First-principles data

Crystal & Theory & Result \\
\hline
reaction WO2Cl2(g) + SiH4(g) → WO2(SiH3)Cl(g) + HCl(g) & ωB97X-D3(BJ) & length of the newly formed W–Si bond in the first product 2.56 Å; MBO(W–Si) for the new bond in the first product 0.95; net atomic charge of W in the first product by Hirshfeld partitioning 0.68 e; H-Cl distance (new bond, second product) 1.28 Å; MBO(H–Cl) for the new bond in the second product 0.99 \\
reaction WOCl4(g) + Si2H6(g) → WO(SiH3)Cl3(g) + SiH3Cl(g) & ωB97X-D3(BJ) & length of the newly formed W–Si bond in the first product 2.57 Å; MBO(W–Si) for the new bond in the first product 0.90; net atomic charge of W in the first product by Hirshfeld partitioning 0.58 e; Si-Cl distance (new bond, second product) 2.05 Å; MBO(Si–Cl) for the new bond in the second product 1.13; charge on the silicon centre in the second product by Hirshfeld partitioning 0.34 e \\